[r2SCAN molecular dynamics] Si(111), with one H on each top Si atom, then modified (added H: 1.7 per nm²), recoil ejection of SiH from the surface, 9.896 eV center-of-mass recoil of SiH along the outward normal, with its Si atom 1.50 Å below the highest atom and 3 Si-Si bonds to the substrate, cell area 1.15 nm², T = 0 K, one trajectory: Δz(SiH, t = 6.73 fs) = 0.54 angstrom, Δz(SiH, t = 13.92 fs) = 1.06 angstrom, Δz(SiH, t = 22.43 fs) = 1.58 angstrom, Δz(SiH, t = 33.52 fs) = 2.08 angstrom, Δz(SiH, t = 47.79 fs) = 2.51 angstrom, Δz(SiH, t = 70.28 fs) = 3.01 angstrom